First-principles data

r²SCAN+U gives FeMgO12P3Ti [R3c] a formation energy per atom of -2.7 eV/atom.

r2SCAN gives chalcopyrite GeP2Zn [I-42d] a formation energy per atom of -0.3 eV/atom. When it is measured, the formation enthalpy is -96.7 kJ/mol, or -0.251 eV/atom.